Simulation summary

According to PBE+D3, a 2D sheet of Cl6GeHg has an electron affinity of 5.19 eV.
According to PBEsol, a 2D sheet of ordered AlSe0.75S0.25 has an electron affinity of 4.02 eV.
At the LAK level, a sheet of Ge2SSe (+1% uniaxial strain along a shortest lattice vector) (remark: doubtful) shows an electron affinity of 2.96 eV.
According to RPBE+D3+SOC, a 2D sheet of SSeSn (remark: doubtful) has an electron affinity of 5.16 eV.